| Compound | Theory | Work of separation W_sep [J/m²] | Shortest interatomic distance across the interface [Å] | Interface dipole [eV] |
|---|---|---|---|---|
| R-3m NaYS2(10-14) on Pm-3m BaSnO3(100) | r²SCAN+rVV10 | 2.04 | 2.44 | 0.525 |
| Pnma SrTa2O6(001) on P-4m2 CdZnTe2(100) [zincblende (110)] | r²SCAN+rVV10 | 0.441 | 2.36 | -0.570 |